formula  space group  system  method  remark  result
4H-SiC  P63mc  As on Si's site next to a vacancy of Si, on the hexagonal site of Si and the quasi-cubic site of Si, net spin 2 μB at charge +1 and 3 μB at charge 0, in a metastable form at charge +1  DD-r2SCAN  the same atoms are lower as another defect; may be a broken-symmetry spin state; the spin is unsure; such values missed their lab check  reorganization energy in charge state +1, from the optimized geometry of charge state 0 0.30 eV; S (q = +1, from the q = 0 geometry) 5.3; effective phonon frequency ħΩ for charge state +1 in the +1/0 configuration coordinate diagram 47 meV; reorganization energy in charge state 0, from the optimized geometry of charge state +1 0.27 eV; S (q = 0, from the q = +1 geometry) 5.0; effective phonon frequency ħΩ for charge state 0 in the +1/0 configuration coordinate diagram 44 meV
In-Ga-O in the amorphous phase (In:Ga at. ratio 2:1)  -  O atom (bonded to 1 In and 2 Ga at 1.83 to 2.21 Å), defect-free, quenched sample 4  HSE06 on r2SCAN geometries  such values missed their lab check; a learned potential made the glass  ¹⁷O NMR quadrupolar coupling parameter C_Q 5.18 MHz
amorphous In-Ga oxide (In:Ga = 1:5)  -  In atom (neighbours O at 2.14, 2.16, 2.18, 2.18, 2.21 and 2.37 Å; nearest metal Ga at 2.97 Å; 3.99 Å from the defect) at an O vacancy (charge +2; the missing O was bonded to 3 Ga; nearest metals Ga at 1.4 Å, Ga at 2.2 Å, Ga at 2.4 Å, Ga at 3.4 Å and Ga at 3.5 Å)  LAK ΔSCF on r2SCAN geometries  not checked against measurements; a learned potential made the glass; the structure isn't a minimum in HSE06; includes a lasting rearrangement of the glass; without the cell's charged background, about 0.2 eV higher per unit of positive charge  EB(In 3d) − ⟨EB(In 3d, defect-free film)⟩ 0.13 eV
Pt2Si  I4/mmm  free-standing 0.77 nm diameter [001] nanowire, 18 atoms per repeat, as Pt12Si6  DFT (r2SCAN)  magnetic here, unlike the bulk, perhaps spuriously; another spin state competes  DOS at EF 0.698 states/(eV atom)
formation of the [TaOF₂(OH)₂(H₂O)]⁻ anion by H⁺ release from aqueous [TaF₂(OH)₃(H₂O)]  -  -  DLPNO-CCSD(T)/CBS//B3LYP-D4 plus ωB97M-V/SMD solvation with no outer waters and a literature proton hydration energy  the same calculation in ωB97M-V/SMD missed its lab check; the method's mean absolute error on like measurements is 4.4 log units  acid dissociation constant (pKa) at 25 °C 0.5
Ga-Zn-O in the amorphous phase (Ga:Zn at. ratio 5:1)  -  O atom (bonded to 3 Ga; 3.99 Å from the defect) (the lower in shift of 2 such) at interstitial H (charge +1; as a hydroxyl; nearest metals Ga at 2.3 Å, Ga at 2.4 Å, Ga at 2.5 Å, Ga at 2.6 Å and Ga at 3.4 Å)  DFT (r2SCAN)  not checked against measurements; a learned potential made the glass; includes a lasting rearrangement of the glass; without the cell's charged background, about 0.2 eV higher per unit of positive charge; with the core hole its sign may differ  initial-state O 1s binding energy relative to the average for oxygen in the defect-free film -0.14 eV; ΔEB(O 1s, initial state) with respect to the same site in the defect-free cell 0.04 eV
the reaction CH3C(CH3)C(CH3)CH3* → CH3C(CH2)C(CH3)CH3* + H* on Al/Ru-terminated RuAl(110)  -  -  optB88-vdW//rev-vdW-DF2  not checked against measurements  ΔE_rxn (species adsorbed separately) -0.45 eV
Ge₃N₄  #176  β-Si3N4-type structure, in shear on (01-10) along [0001], other stresses relaxed  HSE06 on r2SCAN geometries  on a coarse k-mesh that may miss the band edges  Eg at the highest stress reached with r2SCAN 3.23 eV
wurtzite Zn0.67Mg0.33O with S on 8.33% of the anion sites  -  stress-free, one quasi-random Zn32Mg16O44S4 cell, single domain  DFT (LDA)  not checked against measurements  elastic constant C11 201 GPa; elastic constant C12 118 GPa; elastic constant C13 105 GPa; elastic constant C33 200 GPa; elastic constant C44 40 GPa
gaseous WFCl5  -  name: pentachlorofluorotungsten  binary-encounter-Bethe (BEB) theory on G0W0 levels//ωB97X-D3(BJ)  not checked against measurements  total electron-impact ionization cross section at 12 eV 0.150 Å²; total electron-impact ionization cross section at 15 eV 2.62 Å²; total electron-impact ionization cross section at 20 eV 7.97 Å²; total electron-impact ionization cross section at 30 eV 15.2 Å²; total electron-impact ionization cross section at 50 eV 21.1 Å²; total electron-impact ionization cross section at 70 eV 22.3 Å²
ZrHfO₄  #7  pair made of substitutional Ga on the Hf site and substitutional Sc on the Hf site, polar orthorhombic phase, Hf and Zr in alternate (001) planes, charge -1, spin 1/2, about C1 symmetry, nucleus: Sc with 7 O at 2.05 to 2.41 Å, part of the defect, 2.41 Å from the atom with the most spin  DD-PBE0 on HSE06 geometries  this charge is never the stable one  ∫(ρ↑ − ρ↓) dV over the atom's Voronoi cell -0.007 electrons
bare Al(111)  -  reacted Sn(NMe2)4 (split into C6H18N3Sn (on Al) and C2H6N (on Al)), coverage 0.91 per nm²  r2SCAN on r2SCAN+rVV10 geometries  other products may be lower  work function after adsorption 3.52 eV
3C-SiC (space group F-43m) doped with 1.5×10²¹ cm⁻³ Mg occupying 3.12% of the C sites  -  periodic array of neutral dopants, at the undoped r2SCAN lattice, site symmetry 3m  DFT (r2SCAN)  not checked against measurements; another form is close in energy, and other methods may prefer it  mean nearest-neighbour distance of magnesium 2.268 Å; distance from Mg to its closest neighboring atom 2.100 Å; d_max(Mg–NN) 2.776 Å; distance of Mg from the ideal lattice position 1.38 Å; mean NN distance dNN of the replaced atom (undoped host) 1.887 Å; average linear lattice strain if the cell were allowed to relax 0.584 %
Ru on an interfacial Si site (coincidence interface, Si-terminated CoSi₂(111) / N-terminated WC-type TaN(0001))  -  one solute atom per 0.86 nm², matched at 7:12 surface cells, rotated by 10.9°, TaN strained by -2.2% and -2.2%  DFT (r2SCAN)  this method missed its lab check; an idealized interface, with no sites tried inside the TaN; a lower structure may exist; the clean interface may be only metastable; the conductor would break within itself first; the fracture surfaces are metastable  Rice-Wang strengthening energy per solute atom (positive = strengthening, negative = embrittling), solute remaining on the CoSi₂ surface -0.20 eV; change in interfacial work of separation ΔW_sep per area, solute on the CoSi₂ side after fracture -0.04 J/m^2
an extra F atom in amorphous Ta50Si20N30  -  in one cell, at the highest saddle of the easiest endless path, with nearby atoms Ta 2.11, Ta 2.17, N 2.31, N 2.37, Ta 2.40, Ta 2.48, Ta 2.65 Å away, without zero-point energy  RPBE on rescaled r2SCAN geometries  not checked against measurements; the glass itself settled at a site, which makes this unsure; a most stable site has a host atom moved to another place, and a lower one may have been missed; for H in metallic glasses such barriers are mostly above the measured ones; a learned potential made the glass  diffusion energy barrier 1.96 eV
amorphous In-Ga-Zn oxide (In:Ga:Zn = 10:1:1)  -  In atom (bonded to 4 O and 1 H; to 5 O without the defect; 2.00 Å from the defect) at an O vacancy holding one H (charge +1; as H on metal; the missing O was bonded to 3 In and 1 Zn; nearest metals In at 2.2 Å, In at 2.3 Å, Zn at 2.7 Å, In at 2.7 Å and Zn at 3.6 Å)  DFT (r2SCAN)  not checked against measurements; a learned potential made the glass; without the cell's charged background, about 0.2 eV higher per unit of positive charge; with the core hole its sign may differ  initial-state In 1s binding energy relative to the average for indium in the defect-free film 0.37 eV; ΔEB(In 1s, initial state) with respect to the same site in the defect-free cell 0.29 eV
SrF2(111)  -  reaction Sr* + 2 F* + 2 CO(g) → Sr vacancy + SrF2(CO)2(g) at a top Sr atom (originally bonded to 7 F), 1.29 nm² cell  RPBE//r2SCAN+rVV10  not checked against measurements  overall reaction energy per atom removed 4.65 eV
solid LaCl₃  P63/m  etch reaction LaCl3(s) + CH3SH(g) → LaCl2(SCH3)(g) + HCl(g)  ωB97M-V//r2SCAN+rVV10  only r2SCAN+rVV10 has a lab check's verdict  overall reaction energy per atom removed 4.70 eV
H interstitial close to the Ge(111)/GeO₂ interface  -  2.9 Å into the Ge from interface 1, bonded to 1 Ge at charge +1, bonded to 1 Ge at charge -1  TASK  one site in one model; the same calculation in HSE06 missed its lab check  energy of the 0/-1 charge transition level above the valence-band maximum of germanium 0.32 eV
adsorbate-free ZrN(100)  -  ordered monolayer of the amine C4H11N (R-NH2 → RNH2*, R = butyl), 3.82 molecules per nm², 2 per cell  r2SCAN+rVV10 on rev-vdW-DF2 geometries  this kind of calculation missed its lab check; such changes were mostly too negative  ΔΦ -1.12 eV
Ni₃Si  #221  V_Si–Br complex, Br next to 12 Ni, including the vacancy's formation, Br taken from HBr with release of H2, removed Si referred to the pure element  PBEsol on rescaled r2SCAN geometries  not checked against measurements  heat of solution without zero-point correction 5.10 eV; dissolution energy with r2SCAN zero-point correction 5.10 eV
hydroxylated m-ZrO₂(1̄11) slab with 4.5 bridge-bonded OH per nm² of surface  -  F atom (bonded to B) of intact adsorbed BF3, coverage 0.75 per nm²  PBEsol ΔSCF on r2SCAN+rVV10 geometries  not checked against measurements; a bond of the surface opens  F 1s XPS chemical shift referenced to the F atom bonded to B in the free BF₃ molecule -3.51 eV
initially bare NiSi(010), in the setting Pnma, whose b is the shortest axis, after adsorbing 0.9 S per nm²  -  reaction S(g) → S(surface), 1.13 nm² cell  rev-vdW-DF2//r2SCAN+rVV10  not checked against measurements; a rebuilt layer, which a real surface needn't reach; the starting surface has a lower form  coverage-averaged reaction energy, 0 → this coverage -5.11 eV
HfN  #225  freestanding 1.75 nm thick membrane with (110) surface orientation, made, 11 atomic layers, 300 K, current along [001]  DFT (r2SCAN)  not checked against measurements; magnetic here, unlike the bulk, perhaps spuriously  Sharvin conductance per width GSh/W at a Fermi-level offset of -0.2 eV 17.6 G₀/nm; Sharvin conductance per width GSh/W at a Fermi-level offset of -0.1 eV 18.9 G₀/nm; Sharvin conductance per width GSh/W at a Fermi-level offset of +0.1 eV 20.4 G₀/nm; Sharvin conductance per width GSh/W at a Fermi-level offset of +0.2 eV 21.3 G₀/nm
hexagonal GaN  -  pair made of substitutional In on the Ga site and a Ga-site vacancy, charge -2, spin 1/2, about Cs symmetry, nucleus: Ga with 4 N at 1.94 to 1.95 Å, 4.4 Å from the atom with the most spin, mean of 2 alike  DD-PBE0 on HSE06 geometries  -  e²qQ/h for ⁶⁹Ga 2.49 MHz; ∫(ρ↑ − ρ↓) dV over the atom's Voronoi cell 0.001 electrons
(0001) GaN capped with Al₂SiO₅  -  N atom (bonded to 1 Si at 1.78 Å and 3 Ga at 2.00 to 2.01 Å; bonded to the added Si; 1.5 Å into the GaN from the interface at the Ga face (0001) of GaN) at a Ga dangling bond (backed by three N) with Si in place of the Ga (charge +1; spin moment 1 μB; 1.0 Å into the GaN from the interface at the Ga face (0001) of GaN) in a stack  HSE06 ΔSCF  atoms' shifts narrowly missed their lab check; one small model of the interface; the mean of any spin-split line  N 1s BE shift vs. the same atom without the defect 1.03 eV
C  Fd-3m  As on C's site next to Be on C's site, charge 0, spin 1/2, about C3v symmetry, nucleus: Be with 3 C at 1.62 Å and 1 As at 1.89 Å, part of the defect, 1.89 Å from the atom with the most spin  PBEsol on HSE06 geometries  -  isotropic hyperfine coupling constant for ⁹Be -53.0 MHz; axial hyperfine constant (A∥ − a_iso)/2 of the ⁹Be nucleus -1.36 MHz; quadrupole interaction constant eQV_zz/h for ⁹Be 2.08 MHz; ∫(ρ↑ − ρ↓) dV over the atom's Voronoi cell 0.125 electrons
amorphous InGaZnO_x (In/Ga/Zn molar ratio 2/1/3)  -  Zn atom (bonded to 4 O at 1.97 to 2.03 Å), defect-free, quenched sample 4  DFT (r2SCAN)  such values missed their lab check; a learned potential made the glass  C_Q(⁶⁷Zn) -4.0 MHz; asymmetry ηQ of the quadrupole coupling tensor 0.63
the aqueous cleavage of the Si-Cl bond of Si(SiH3)3-Cl (a cluster model of silicon after a halogen's etch) by water  -  4 further explicit waters, in pure water, associative path  ωB97M-V/C-PCM//B3LYP-D4  this method missed its lab check  Gibbs energy of activation at 25 °C taken as the largest increase from the reactants or any preceding minimum 35.0 kJ/mol; base-10 logarithm of the per-bond Eyring rate (s⁻¹) in neat water at 25 °C 6.7
SiHCl₃* → SiHCl₂* + Cl* on the Ni-terminated (100) surface of δ-Ni₂Si (b < a < c setting) with 2.9 CH₂CHCH₂/nm² preadsorbed  -  1.05 nm² cell  harmonic transition-state theory on optB88-vdW//rev-vdW-DF2  the same calculation in rev-vdW-DF2 missed its lab check on clean surfaces' barriers; the barrier may be too high, as the path starts above the reactants' lowest state; the layer rearranges into a higher form than its reference, and a lower one may exist  300 °C reverse rate constant per site at unit coverages, log10(k/s⁻¹) 2.9; log10 of the reactive uptake coefficient at 300 °C, excluding site blocking by the layer -2.5
inward diffusion of C at the W(100) surface  -  1.2 C atoms/nm², from its most stable site up to 2.15 Å deep to that 2.15 to 4.3 Å deep  BEEF-vdW on rescaled rev-vdW-DF2 geometries  not checked against measurements; not the effective barrier, as the route passes a lower minimum that would trap the atom  energy of the saddle point relative to the starting site, without zero-point energy 2.67 eV
TaB₂  #191  substitutional Ge on the B site  RPBE on r2SCAN geometries  not checked against measurements  solution energy of Ge relative to bulk Ge and bulk B 5.20 eV